First-principles data

We ran r²SCAN+U on AlCuLa₂O₆ (R3̄) and found that its max. atomic moment is 1.02 Bohr magnetons, its net magnetization is 0.00 T and its lowest energy among non-FM spin configurations, referenced to FM is -14 meV per magnetic atom.
When Li₁₅Mn₄O₁₃P₇ (P4̄2m) is calculated with hybrid DFT (HSE06), the max. atomic moment is 4.15 Bohr magnetons, the net magnetization is 0.00 T and the lowest energy among non-FM spin configurations, referenced to FM is -388 meV per magnetic atom.